{"compound": "Ag₄S₂F", "space_group": "Cmcm", "method": "r2SCAN meta-GGA", "silver 4d occupation number per atom": 9.8, "mean energy of the filled silver 4d states measured from the Fermi level [eV]": -3.58, "sulfur 3p occupation number per atom": 4.8, "mean energy of the filled sulfur 3p states measured from the Fermi level [eV]": -3.38, "fluorine 2p occupation number per atom": 5.7, "mean energy of the filled fluorine 2p states measured from the Fermi level [eV]": -4.07}
{"compound": "Sb4As3", "space_group": "R-3m", "method": "r²SCAN+rVV10", "antimony 5s occupation number per atom": 1.8, "mean energy of the filled antimony 5s states measured from the Fermi level [eV]": -9.52, "antimony 5p occupation number per atom": 3.0, "mean energy of the filled antimony 5p states measured from the Fermi level [eV]": -3.83, "arsenic 4s occupation number per atom": 1.8, "mean energy of the filled arsenic 4s states measured from the Fermi level [eV]": -11.13}